First-principles data

Within LAK + Landauer transport, NiSi (MnP-type) (011) twin GB with N interstitials (3.01 solute atoms per nm²) (remark: the same calculation in r2SCAN missed its lab check on pure metals' clean boundaries; the solute changed the boundary's structure; may not be converged) is found to have a specific resistance added to the clean boundary's of 0.17 fΩ m², a specific resistance of 2.05 fΩ m², a mean electron reflection probability of 53.5 % and a Landauer conductance per area of 0.2607 ×10¹⁵ S/m².
Within r²SCAN+rVV10, an SnS-type monolayer of SnS (at +2% strain along the zigzag axis with the other axis held, relaxed from a polar start) (remark: not checked against measurements) is found to have a lattice constant along the armchair axis of 4.336 Å, a lattice constant along the zigzag axis of 4.044 Å, a thickness between its outer atomic planes of 2.93 Å, a polar displacement of the metals along the armchair axis of 0.439 Å, an in-plane 2D polarization of 334 pC/m and an effective charge of a metal atom over its polar displacement of 4.2 e.